Relaxed structures from a DFT study of Cr on Al's site in Al7BN8 (Cm)

They can include metastable forms and reference structures, such as a clean host or a free molecule. Learned potentials proposed many of the starting structures, and made any amorphous part.

A periodic cell (Al41B6CrN48, charge +2, net moment 1 μB), relaxed in DD-RSH-CAM with forces of up to 0.19 eV/Å left:
96
Lattice="9.7657 0 0.0055 4.8829 -9.1373 0.0027 -0.0177 0 -10.5579" pbc="T T T"
N 7.997 -9.055 -10.489
Al 9.947 -9.115 -10.528
Al 9.82 -6.09 -10.504
N 12.965 -6.092 -10.541
N 8.013 -3.056 -10.54
Al 9.895 -3.053 -10.525
N 7.931 -6.102 -10.369
Al 7.362 -1.555 -9.652
N 5.606 -7.624 -9.626
Cr 7.438 -7.565 -9.603
N 10.463 -7.591 -9.646
Al 12.319 -7.583 -9.649
Al 2.519 -4.607 -9.642
N 10.405 -4.582 -9.613
N 5.498 -4.531 -9.638
Al 7.369 -4.477 -9.565
Al 2.467 -1.487 -9.609
N 5.461 -1.536 -9.631
N 10.366 -1.492 -9.619
N 8.046 -7.413 -8.014
Al 9.94 -7.573 -7.885
Al 4.956 -4.583 -7.856
Al 9.793 -1.584 -7.854
Al 5.007 -7.631 -7.812
N 12.859 -7.518 -7.804
N 3.052 -4.722 -7.791
Al 9.845 -4.555 -7.844
N 7.919 -4.347 -7.761
N 7.894 -1.641 -7.802
Al 4.958 -1.506 -7.84
N 3 -1.431 -7.733
N 10.405 -9.112 -7.004
N 5.558 -6.096 -6.997
N 10.633 -6.076 -7.006
B 12.244 -6.074 -6.976
Al 7.382 -5.976 -7.003
N 10.423 -3.058 -6.972
N 5.694 -3.038 -7.012
B 7.337 -3.021 -6.993
N 0.842 -0.089 -6.974
Al 7.374 0.001 -6.984
Al 2.487 -3.129 -6.946
B 2.315 -0.422 -6.786
N 12.741 -6.103 -5.395
N 7.852 -3.032 -5.397
N 2.948 -0.088 -5.426
Al 4.867 -6.099 -5.288
N 8.014 -6.109 -5.296
Al 9.896 -6.102 -5.266
Al 4.997 -3.052 -5.26
Al 9.749 -3.057 -5.261
Al 4.876 -0.021 -5.292
N 7.986 -0.014 -5.253
N 3.118 -3.072 -5.229
Al 0.078 -0.035 -5.225
Al 7.342 -7.613 -4.467
N 10.346 -7.654 -4.363
Al 12.234 -7.658 -4.374
N 5.478 -7.613 -4.383
Al 2.476 -4.56 -4.353
N 5.487 -4.602 -4.376
Al 7.362 -4.596 -4.434
N 5.472 -1.506 -4.357
Al 7.353 -1.498 -4.357
N 10.361 -4.562 -4.347
Al 2.473 -1.618 -4.304
N 10.365 -1.566 -4.327
Al 4.923 -7.653 -2.611
Al 9.842 -7.59 -2.585
N 7.884 -7.451 -2.595
N 7.888 -4.751 -2.568
Al 9.843 -4.598 -2.574
Al 4.927 -4.53 -2.61
Al 4.958 -1.532 -2.575
Al 9.824 -1.522 -2.557
N 12.784 -7.753 -2.523
N 3.022 -4.438 -2.506
N 3.034 -1.631 -2.479
N 7.907 -1.403 -2.511
B 7.229 -6.098 -2.159
N 5.734 -6.097 -1.827
N 5.543 -9.13 -1.716
Al 7.368 -9.102 -1.713
N 10.579 -9.132 -1.735
N 10.416 -6.095 -1.689
Al 12.267 -6.099 -1.686
N 5.536 -3.051 -1.719
Al 7.365 -3.063 -1.698
N 10.582 -3.054 -1.723
B 2.444 -3.046 -1.697
B 7.343 -0.003 -1.73
N 2.984 -3.02 -0.104
N 7.896 -0.005 -0.125
Al 5.097 -6.059 -0.021
Al 4.883 -3.037 -0.003
Al 0.018 -0.018 -0.011

A periodic cell (Al41B6CrN48, charge +1, net moment 2 μB), relaxed in DD-RSH-CAM with forces of up to 0.12 eV/Å left:
96
Lattice="9.7657 0 0.0055 4.8829 -9.1373 0.0027 -0.0177 0 -10.5579" pbc="T T T"
N 8.009 -3.038 -10.551
N 8.011 -9.122 -10.519
N 12.916 -6.093 -10.544
Al 9.887 -3.051 -10.544
Cr 7.434 -7.554 -9.7
N 10.428 -7.587 -9.692
Al 12.292 -7.59 -9.666
Al 2.49 -4.613 -9.654
Al 7.36 -1.554 -9.658
N 5.542 -7.638 -9.646
N 10.368 -4.598 -9.642
N 5.499 -4.544 -9.646
Al 7.374 -4.507 -9.647
Al 2.464 -1.492 -9.629
N 5.465 -1.547 -9.639
N 10.363 -1.503 -9.63
N 8.056 -7.326 -8.078
Al 9.904 -7.557 -7.922
Al 4.959 -4.584 -7.868
Al 9.826 -4.564 -7.865
Al 9.793 -1.581 -7.867
Al 4.953 -1.505 -7.853
Al 5.006 -7.625 -7.844
N 12.843 -7.508 -7.813
N 3.048 -4.721 -7.809
N 7.905 -4.346 -7.799
N 7.894 -1.631 -7.808
N 2.997 -1.43 -7.739
N 10.393 -9.1 -7.029
Al 12.246 -9.127 -6.993
N 5.551 -6.096 -7.001
N 10.632 -6.076 -7.022
B 12.24 -6.087 -6.996
Al 7.382 -5.978 -7.015
Al 2.484 -3.131 -6.96
N 10.418 -3.065 -6.993
N 5.689 -3.038 -7.022
B 7.331 -3.026 -7.017
N 0.842 -0.085 -6.982
B 2.314 -0.413 -6.791
N 12.751 -6.107 -5.404
N 7.854 -3.047 -5.409
N 2.949 -0.085 -5.429
Al 4.88 -6.103 -5.287
N 8.02 -6.11 -5.295
Al 9.902 -6.105 -5.277
Al 5.01 -3.063 -5.263
Al 9.749 -3.064 -5.278
Al 4.875 -0.018 -5.309
N 7.996 -0.014 -5.268
N 3.128 -3.077 -5.247
Al 0.092 -0.026 -5.229
N 10.36 -7.66 -4.38
Al 12.249 -7.661 -4.376
N 5.492 -7.609 -4.375
Al 7.363 -7.597 -4.409
Al 2.491 -4.564 -4.362
N 5.498 -4.608 -4.369
Al 7.378 -4.613 -4.39
N 10.377 -4.561 -4.367
N 5.48 -1.506 -4.374
Al 7.362 -1.503 -4.375
Al 2.481 -1.622 -4.32
N 10.37 -1.571 -4.345
Al 4.962 -7.634 -2.593
Al 9.845 -7.61 -2.598
N 7.923 -7.499 -2.559
Al 4.96 -4.557 -2.592
Al 9.845 -4.588 -2.593
Al 4.968 -1.543 -2.588
Al 9.833 -1.523 -2.571
N 12.808 -7.754 -2.532
N 7.921 -4.703 -2.548
N 3.041 -4.444 -2.518
N 3.045 -1.66 -2.501
N 7.919 -1.397 -2.531
N 5.718 -6.095 -1.762
B 7.34 -6.077 -1.785
N 5.716 -0.007 -1.754
Al 7.386 -9.136 -1.721
N 10.441 -6.097 -1.741
Al 12.28 -6.102 -1.709
B 2.457 -3.057 -1.715
N 5.549 -3.052 -1.722
Al 7.386 -3.051 -1.717
N 10.598 -3.055 -1.735
N 0.67 -0.006 -1.727
B 7.35 -0.006 -1.74
N 7.882 -6.06 -0.21
N 2.981 -3.041 -0.109
N 7.888 -0.009 -0.138
Al 9.942 -9.136 0.006
Al 5.036 -6.076 -0.003
Al 9.809 -6.088 -0.027
Al 4.883 -3.049 -0.01
Al 0.016 -0.015 -0.017

A periodic cell (Al41B6CrN48, net moment 3 μB), relaxed in DD-RSH-CAM with forces of up to 0.12 eV/Å left:
96
Lattice="9.7657 0 0.0055 4.8829 -9.1373 0.0027 -0.0177 0 -10.5579" pbc="T T T"
Al 4.876 -9.125 -10.551
Al 5.009 -6.092 -10.545
N 12.885 -6.096 -10.53
N 8.013 -3.034 -10.541
Al 9.891 -3.038 -10.533
Al 5.013 -0.013 -10.545
Al 7.362 -4.52 -9.667
N 5.503 -7.627 -9.629
Cr 7.467 -7.599 -9.61
N 10.307 -7.579 -9.626
Al 12.231 -7.576 -9.638
Al 2.486 -4.603 -9.649
N 10.37 -4.592 -9.639
N 5.482 -4.543 -9.64
N 5.494 -1.55 -9.634
Al 7.374 -1.553 -9.645
Al 2.483 -1.49 -9.635
N 10.368 -1.492 -9.629
Al 4.959 -7.616 -7.851
Al 4.955 -4.591 -7.858
Al 9.835 -4.569 -7.86
Al 4.953 -1.522 -7.856
Al 9.839 -7.647 -7.815
N 12.793 -7.498 -7.798
N 3.033 -4.712 -7.799
N 7.915 -4.468 -7.813
N 7.919 -1.664 -7.799
Al 9.841 -1.544 -7.849
N 3.037 -1.413 -7.788
N 7.922 -7.815 -7.677
N 5.539 -6.101 -6.991
Al 7.376 -6.107 -6.956
N 10.588 -6.099 -7.008
B 12.218 -6.097 -6.993
Al 2.497 -3.059 -6.979
N 5.707 -3.055 -7.017
N 10.424 -3.06 -6.995
B 7.332 -3.05 -6.999
N 0.819 -0.015 -7.001
B 2.458 -0.011 -6.954
N 5.551 -0.022 -6.982
Al 7.386 -0.014 -6.975
N 12.744 -6.1 -5.4
N 7.861 -3.051 -5.414
N 2.976 -0.029 -5.363
Al 4.876 -6.099 -5.277
Al 9.896 -6.096 -5.25
N 3.133 -3.055 -5.256
Al 5.01 -3.052 -5.26
Al 9.761 -3.053 -5.28
Al 0.13 -0.01 -5.251
Al 4.875 -0.015 -5.269
N 8.019 -0.007 -5.252
N 8.018 -6.094 -5.244
Al 12.26 -7.655 -4.365
N 5.495 -7.595 -4.358
Al 7.377 -7.589 -4.362
N 10.379 -7.647 -4.358
N 5.492 -4.597 -4.363
Al 7.372 -4.598 -4.377
Al 2.497 -4.543 -4.369
N 10.384 -4.547 -4.361
Al 2.489 -1.575 -4.354
N 5.5 -1.51 -4.354
Al 7.379 -1.495 -4.367
N 10.371 -1.561 -4.348
Al 4.963 -7.624 -2.58
Al 9.842 -7.601 -2.581
N 7.924 -4.669 -2.553
Al 4.959 -4.551 -2.584
Al 9.844 -4.574 -2.588
Al 4.959 -1.537 -2.578
Al 9.843 -1.509 -2.57
N 12.808 -7.745 -2.517
N 7.925 -7.481 -2.528
N 3.042 -4.44 -2.522
N 3.038 -1.659 -2.516
N 7.924 -1.386 -2.518
N 5.707 -6.081 -1.75
N 5.548 -9.133 -1.712
Al 7.386 -9.131 -1.706
N 10.601 -9.134 -1.737
B 12.228 -9.133 -1.724
B 7.346 -6.058 -1.745
N 10.44 -6.087 -1.731
Al 12.277 -6.091 -1.703
B 2.459 -3.043 -1.718
N 5.549 -3.043 -1.714
Al 7.388 -3.037 -1.708
N 10.597 -3.044 -1.731
N 7.871 -6.03 -0.231
N 12.747 -9.127 -0.111
N 2.985 -3.048 -0.12
Al 9.769 -6.066 -0.03
Al 4.883 -3.044 -0.001
N 3.159 -0.033 0.002

A periodic cell (Al41B6CrN48, charge -1, net moment 4 μB), relaxed in DD-RSH-CAM with forces of up to 0.18 eV/Å left:
96
Lattice="9.7657 0 0.0055 4.8829 -9.1373 0.0027 -0.0177 0 -10.5579" pbc="T T T"
Al 4.862 -3.04 -10.553
Al 4.873 -9.12 -10.546
Al 4.995 -6.091 -10.537
N 12.867 -6.093 -10.538
N 8.012 -3.029 -10.537
Al 9.888 -3.041 -10.529
Al 5.006 -0.019 -10.545
Al 2.48 -4.608 -9.652
Al 7.365 -4.545 -9.675
Al 2.498 -1.483 -9.653
N 5.399 -7.621 -9.625
Cr 7.44 -7.55 -9.577
N 10.312 -7.58 -9.625
Al 12.239 -7.579 -9.638
N 10.367 -4.593 -9.633
N 5.479 -4.54 -9.641
N 5.511 -1.555 -9.628
Al 7.38 -1.554 -9.642
N 10.376 -1.493 -9.634
Al 4.947 -7.608 -7.854
Al 4.957 -4.594 -7.862
Al 9.831 -4.562 -7.858
Al 4.958 -1.526 -7.859
Al 9.853 -1.533 -7.853
Al 9.831 -7.656 -7.812
N 12.778 -7.493 -7.783
N 3.03 -4.717 -7.8
N 7.914 -4.447 -7.8
N 7.931 -1.655 -7.798
N 3.047 -1.427 -7.795
N 7.95 -7.822 -7.583
N 5.535 -6.098 -6.987
Al 7.376 -6.127 -6.98
N 10.581 -6.095 -7.008
B 12.211 -6.103 -6.996
Al 2.502 -3.06 -6.987
N 5.707 -3.058 -7.015
B 7.343 -3.065 -7.01
N 10.427 -3.053 -6.993
N 0.82 -0.007 -6.997
N 5.557 -0.032 -6.974
Al 7.388 -0.015 -6.973
B 7.36 -9.124 -6.942
N 12.744 -6.102 -5.397
N 7.863 -3.045 -5.416
Al 4.877 -6.098 -5.277
Al 9.886 -6.096 -5.254
N 3.133 -3.06 -5.261
Al 5.011 -3.05 -5.261
Al 9.759 -3.053 -5.281
Al 0.133 -0.006 -5.251
N 2.977 -0.042 -5.338
Al 4.872 -0.016 -5.265
N 8.01 -6.083 -5.245
N 8.019 -0.007 -5.247
Al 12.261 -7.654 -4.362
N 5.498 -7.592 -4.356
Al 7.383 -7.587 -4.362
N 10.381 -7.645 -4.361
N 5.488 -4.595 -4.363
Al 7.369 -4.59 -4.387
Al 2.498 -4.547 -4.372
N 10.387 -4.548 -4.364
Al 2.487 -1.585 -4.351
N 10.37 -1.562 -4.351
N 5.503 -1.511 -4.351
Al 7.383 -1.497 -4.361
Al 4.971 -7.621 -2.575
Al 9.84 -7.604 -2.581
N 7.925 -4.647 -2.577
Al 9.84 -4.572 -2.59
Al 4.96 -4.549 -2.581
Al 4.952 -1.536 -2.573
Al 9.847 -1.507 -2.57
N 12.813 -7.743 -2.519
N 7.93 -7.486 -2.536
N 3.044 -4.448 -2.529
N 3.033 -1.68 -2.53
N 7.93 -1.388 -2.514
N 5.55 -9.134 -1.711
N 10.608 -9.134 -1.742
N 5.701 -6.076 -1.748
N 10.44 -6.088 -1.739
Al 12.273 -6.092 -1.707
B 7.356 -6.041 -1.734
B 2.462 -3.045 -1.718
N 5.547 -3.04 -1.71
Al 7.388 -3.038 -1.704
N 10.594 -3.046 -1.73
Al 2.512 -0.002 -1.703
B 7.344 0 -1.725
N 7.892 -5.951 -0.281
N 12.74 -9.134 -0.121
N 2.982 -3.071 -0.126
N 3.207 -0.117 -0.053
Al 9.755 -6.067 -0.033

A periodic cell (Al41B6CrN48, charge -2, net moment 5 μB), relaxed in DD-RSH-CAM with forces of up to 0.19 eV/Å left:
96
Lattice="9.7657 0 0.0055 4.8829 -9.1373 0.0027 -0.0177 0 -10.5579" pbc="T T T"
Al 4.876 -9.135 -10.553
Al 4.864 -3.046 -10.552
Al 5.002 -6.104 -10.538
Al 9.881 -3.05 -10.527
N 8.007 -3.045 -10.53
Al 5.01 -0.004 -10.533
Al 2.474 -4.603 -9.651
Al 7.383 -4.589 -9.653
N 5.297 -7.645 -9.631
N 10.43 -7.607 -9.635
Al 12.32 -7.586 -9.645
N 10.363 -4.598 -9.636
N 5.483 -4.544 -9.643
N 5.506 -1.56 -9.63
Al 7.377 -1.561 -9.648
N 10.379 -1.505 -9.634
Al 2.502 -1.45 -9.647
Cr 7.509 -7.405 -9.501
Al 9.811 -7.65 -7.857
Al 4.955 -7.614 -7.858
Al 4.965 -4.596 -7.865
Al 9.81 -4.575 -7.864
Al 4.953 -1.522 -7.858
Al 9.848 -1.536 -7.855
N 12.786 -7.48 -7.756
N 3.034 -4.716 -7.799
N 7.903 -4.367 -7.762
N 7.928 -1.629 -7.802
N 3.044 -1.441 -7.788
N 7.954 -7.877 -7.544
Al 12.265 -9.136 -6.97
N 5.543 -6.099 -6.989
Al 7.397 -6.126 -7.037
N 10.582 -6.099 -7.01
B 12.211 -6.111 -7.001
Al 2.497 -3.067 -6.988
N 10.423 -3.062 -6.996
N 5.699 -3.049 -7.012
B 7.345 -3.043 -7.002
N 0.816 -0.02 -6.989
N 5.554 -0.025 -6.983
B 2.474 -0.006 -6.931
N 12.746 -6.1 -5.386
N 7.861 -3.029 -5.404
Al 4.881 -6.099 -5.283
N 8.005 -6.082 -5.269
Al 9.878 -6.101 -5.264
N 3.124 -3.063 -5.255
Al 9.757 -3.055 -5.283
Al 5.001 -3.046 -5.264
N 2.974 -0.056 -5.319
Al 4.867 -0.014 -5.277
Al 0.128 -0.014 -5.25
N 8.014 -0.006 -5.242
Al 12.258 -7.652 -4.36
N 5.494 -7.597 -4.362
Al 7.38 -7.587 -4.379
N 10.378 -7.646 -4.364
Al 2.492 -4.551 -4.369
N 5.485 -4.591 -4.369
Al 7.367 -4.59 -4.408
N 10.381 -4.553 -4.365
Al 7.373 -1.494 -4.359
Al 2.483 -1.588 -4.337
N 10.365 -1.568 -4.343
N 5.493 -1.51 -4.347
Al 4.97 -7.625 -2.578
Al 9.837 -7.606 -2.581
N 7.927 -7.488 -2.559
Al 4.955 -4.555 -2.585
N 7.92 -4.641 -2.604
Al 9.832 -4.585 -2.585
Al 4.947 -1.536 -2.566
Al 9.842 -1.514 -2.563
N 12.814 -7.744 -2.522
N 3.041 -4.445 -2.531
N 3.029 -1.674 -2.515
N 7.924 -1.398 -2.52
N 5.699 -6.079 -1.762
B 7.356 -6.037 -1.761
Al 7.401 -9.115 -1.672
N 10.438 -6.096 -1.732
Al 12.269 -6.093 -1.705
Al 7.39 -3.051 -1.699
N 10.592 -3.053 -1.729
B 2.461 -3.038 -1.708
N 5.547 -3.047 -1.713
N 0.672 -0.002 -1.723
N 5.723 -0.004 -1.747
B 7.345 -0.014 -1.715
N 7.899 -5.941 -0.347
N 7.868 -0.025 -0.15
N 2.981 -3.055 -0.124
Al 9.744 -6.11 -0.001
N 12.891 -6.068 0.008
N 3.202 -0.054 -0.016

A periodic cell (Al41B6CrN48, charge -3, net moment 4 μB), relaxed in DD-RSH-CAM with forces of up to 0.22 eV/Å left:
96
Lattice="9.7657 0 0.0055 4.8829 -9.1373 0.0027 -0.0177 0 -10.5579" pbc="T T T"
Al 4.883 -9.136 -10.551
Al 5.026 -6.105 -10.539
Al 9.688 -6.113 -10.497
N 12.892 -6.072 -10.544
Al 4.88 -3.056 -10.545
N 8.01 -3.074 -10.517
Al 9.884 -3.056 -10.522
Al 5.017 -0.005 -10.53
N 5.319 -7.649 -9.634
N 10.46 -7.626 -9.642
Al 12.332 -7.591 -9.638
Al 7.425 -4.659 -9.593
Al 2.488 -4.604 -9.644
N 10.391 -4.582 -9.638
N 5.498 -4.55 -9.64
N 5.505 -1.563 -9.628
Al 7.378 -1.577 -9.64
Al 2.503 -1.452 -9.647
N 10.379 -1.506 -9.633
Cr 7.537 -7.377 -9.484
Al 4.984 -7.615 -7.855
Al 9.745 -7.588 -7.888
Al 4.99 -4.583 -7.859
Al 9.742 -4.624 -7.885
Al 9.833 -1.553 -7.852
Al 4.939 -1.497 -7.854
N 12.811 -7.468 -7.753
N 3.055 -4.719 -7.795
N 7.917 -1.579 -7.797
N 3.032 -1.474 -7.793
N 7.859 -4.236 -7.705
N 7.9 -7.952 -7.546
Al 7.45 -6.108 -7.15
N 10.417 -9.124 -6.991
Al 12.248 -9.1 -6.972
N 5.57 -6.093 -6.998
N 10.619 -6.096 -6.998
B 12.227 -6.105 -7.003
Al 2.482 -3.09 -6.99
N 10.406 -3.088 -7.003
N 5.676 -3.01 -6.997
B 7.332 -2.984 -6.984
N 0.797 -0.048 -6.982
B 2.451 -0.046 -6.931
N 12.766 -6.097 -5.372
N 7.855 -2.995 -5.377
Al 4.901 -6.096 -5.298
N 8.014 -6.08 -5.316
Al 9.885 -6.098 -5.275
N 3.112 -3.066 -5.25
Al 9.751 -3.06 -5.288
Al 4.989 -3.035 -5.261
N 2.969 -0.074 -5.315
Al 0.114 -0.02 -5.25
Al 4.862 -0.002 -5.286
N 12.884 -9.134 -5.232
N 5.496 -7.6 -4.372
Al 7.384 -7.586 -4.42
N 10.379 -7.639 -4.357
Al 12.259 -7.641 -4.354
Al 2.492 -4.555 -4.363
N 5.489 -4.584 -4.377
Al 7.374 -4.588 -4.438
N 10.382 -4.554 -4.357
Al 2.477 -1.592 -4.331
N 10.36 -1.57 -4.34
N 5.485 -1.499 -4.342
Al 7.365 -1.483 -4.343
Al 4.969 -7.627 -2.587
Al 9.835 -7.602 -2.573
N 7.925 -7.501 -2.593
Al 4.956 -4.558 -2.593
N 7.919 -4.646 -2.628
Al 9.831 -4.596 -2.576
Al 4.947 -1.536 -2.561
Al 9.841 -1.52 -2.56
N 12.814 -7.746 -2.517
N 3.041 -4.449 -2.526
N 3.03 -1.678 -2.51
N 7.924 -1.402 -2.506
N 5.69 -6.084 -1.782
B 7.351 -6.047 -1.792
Al 7.404 -9.111 -1.677
N 10.43 -6.099 -1.705
Al 12.262 -6.096 -1.688
N 5.55 -3.052 -1.716
Al 7.394 -3.073 -1.688
N 10.593 -3.054 -1.726
B 2.467 -3.041 -1.701
N 0.674 -0.003 -1.727
N 5.724 -0.007 -1.744
B 7.349 -0.022 -1.706
N 7.871 -5.968 -0.398
N 2.995 -3.056 -0.127
N 7.878 -0.036 -0.149
N 3.205 -0.05 -0.017

A periodic cell (Al41B6CrN48, charge -2, net moment 3 μB), relaxed in DD-RSH-CAM with forces of up to 0.16 eV/Å left:
96
Lattice="9.7657 0 0.0055 4.8829 -9.1373 0.0027 -0.0177 0 -10.5579" pbc="T T T"
Al 4.894 -9.117 -10.543
Al 5.014 -6.096 -10.539
N 12.879 -6.091 -10.534
N 8.008 -3.058 -10.522
Al 4.877 -3.05 -10.548
Al 9.882 -3.043 -10.525
Al 4.999 -0.019 -10.54
N 5.426 -7.624 -9.626
N 10.344 -7.599 -9.632
Al 12.251 -7.584 -9.635
Al 2.485 -4.605 -9.645
Al 7.403 -4.622 -9.621
N 10.378 -4.582 -9.638
N 5.49 -4.546 -9.638
N 5.507 -1.557 -9.627
Al 7.382 -1.566 -9.639
Al 2.499 -1.469 -9.648
N 10.375 -1.497 -9.631
Cr 7.478 -7.448 -9.519
Al 4.973 -7.612 -7.856
Al 4.976 -4.587 -7.859
Al 9.775 -4.596 -7.871
Al 4.945 -1.511 -7.854
Al 9.782 -7.62 -7.832
N 12.795 -7.484 -7.78
N 3.043 -4.721 -7.795
N 7.922 -1.609 -7.796
N 3.036 -1.457 -7.791
Al 9.839 -1.548 -7.85
N 7.876 -4.297 -7.733
N 7.913 -7.919 -7.568
Al 7.425 -6.118 -7.101
Al 12.26 -9.125 -6.97
N 5.559 -6.096 -6.998
N 10.605 -6.097 -7
B 12.224 -6.099 -7
Al 2.489 -3.08 -6.987
N 10.415 -3.077 -6.999
N 5.686 -3.029 -7.004
B 7.339 -3.019 -6.996
N 0.805 -0.035 -6.989
N 5.545 -0.005 -6.984
B 2.462 -0.037 -6.94
N 12.76 -6.1 -5.388
N 7.859 -3.014 -5.389
Al 4.897 -6.098 -5.292
N 8.013 -6.083 -5.3
Al 9.884 -6.096 -5.264
N 3.121 -3.066 -5.254
Al 9.755 -3.056 -5.284
Al 4.999 -3.041 -5.26
N 2.975 -0.064 -5.326
Al 0.123 -0.016 -5.251
Al 4.869 -0.012 -5.273
N 8.01 0 -5.24
N 5.497 -7.598 -4.368
Al 7.384 -7.586 -4.403
N 10.38 -7.642 -4.359
Al 12.26 -7.646 -4.359
Al 2.497 -4.554 -4.368
N 5.49 -4.59 -4.373
Al 7.373 -4.592 -4.422
N 10.386 -4.552 -4.362
Al 2.481 -1.591 -4.34
N 10.364 -1.567 -4.341
N 5.493 -1.505 -4.342
Al 7.373 -1.488 -4.349
Al 4.971 -7.625 -2.585
Al 9.837 -7.602 -2.578
N 7.926 -7.493 -2.573
Al 4.96 -4.554 -2.59
N 7.923 -4.649 -2.609
Al 9.836 -4.583 -2.587
Al 4.951 -1.536 -2.564
Al 9.843 -1.513 -2.56
N 12.815 -7.743 -2.518
N 3.044 -4.45 -2.526
N 3.032 -1.68 -2.519
N 7.925 -1.391 -2.505
N 5.694 -6.082 -1.769
B 7.356 -6.051 -1.776
N 5.554 -9.135 -1.718
Al 7.4 -9.124 -1.689
N 10.438 -6.091 -1.721
Al 12.272 -6.095 -1.697
Al 7.393 -3.06 -1.692
N 10.593 -3.051 -1.727
B 2.466 -3.042 -1.707
N 5.551 -3.048 -1.713
N 5.726 0 -1.741
B 7.352 -0.007 -1.712
N 7.877 -5.972 -0.357
N 2.992 -3.065 -0.126
N 7.875 -0.003 -0.124
Al 9.731 -6.074 0.002
N 3.194 -0.079 -0.031
